DFT results

According to PBEsol on HSE06 geometries, Ca on Al's site next to Mg on Al's site in wurtzite AlN in P63mc (charge 0, spin 1, about Cs symmetry, nucleus: N with 4 Al at 1.86 to 1.90 Å, 2.79 Å from the atom with the most spin, mean of 2 alike) (remark: the ground state is unsure; the sign means little, as η is near 1) has a ¹⁴N quadrupole coupling constant e²qQ/h of -0.17 MHz.